DFT results

HSEsol gives trigonal Cu2CaTeBr2 [P-3m1] a computed minimum direct energy gap of 1.39 eV, a computed band gap including spin-orbit coupling of 0.08 eV, a mass per unit volume of 4.72 g/cc and an E_hull (compound itself excluded from the hull) of 2 meV atom⁻¹. G₀W₀@r²SCAN gives tetragonal LiSiBO4 [I-4] (start: r²SCAN) a lowest direct E_g^QP (G0W0 from r2SCAN) of 10.91 eV and a r2SCAN-based G0W0 direct–fundamental gap difference of 0.57 eV. r²SCAN+U gives monoclinic InNiF6 [C2] a computed E_g of 1.16 eV. r²SCAN+rVV10 predicts that triclinic Mn2NiSbO6 [P1] has a mass per unit volume of 5.97 g/cc, an E_hull (compound itself excluded from the hull) of 61 meV atom⁻¹ and a cohesive energy per atom of 4.91 eV/atom. r²SCAN predicts that monoclinic La4Si2Bi [Cc] has a V/N of 30.9 Å^3/atom. r²SCAN+rVV10 gives NaAg2SI [Fmm2] a total magnetic moment per atom of 0.00 μB/atom. r²SCAN+U predicts that orthorhombic Fe2Na5O8 [Cmm2] has a V/N of 13.9 Å^3/atom. HSE predicts that rhombohedral RuNiF6 [R-3] has a computed E_g of 2.43 eV. r²SCANh predicts that monoclinic AuCsO2 [C2/c] has a computed minimum direct energy gap of 3.20 eV, a mass per unit volume of 6.04 g/cc and an E_hull (compound itself excluded from the hull) of -118 meV atom⁻¹. r²SCAN predicts that Li8GaGe [R-3m] has a mass per unit volume of 2.06 g/cc, an E_hull (compound itself excluded from the hull) of 8 meV atom⁻¹, a cohesive energy per atom of 2.19 eV/atom and an electronic DOS g(E_F) of 0.23 per eV per atom. r²SCAN gives monoclinic magnesium metavanadate [C2/m] a V/N of 25.6 Å^3/atom. GGA-PBE gives rhombohedral sodium metaniobate [R-3c] a ΔH_f of -2.49 eV/atom. Measurements on NaNbO3 (Pbcm) find a formation enthalpy of -1315.9 kJ/mol (298 K). r²SCAN0 predicts that rhombohedral LaCs3Cl6 [R3] has a V/N of 42.2 Å^3/atom. GGA-PBE gives orthorhombic WTbB4 [Cmmm] (remark: 4f moments left out) a total magnetic moment per atom of 0.00 μB/atom. r²SCAN gives monoclinic Ac2TeI4 [C2/m] a mass per unit volume of 6.20 g/cc, an E_hull (compound itself excluded from the hull) of 28 meV atom⁻¹ and a cohesive energy per atom of 3.89 eV/atom. r²SCAN predicts that rhombohedral Fe10Rb4O17 [R3] has a V/N of 12.2 Å^3/atom.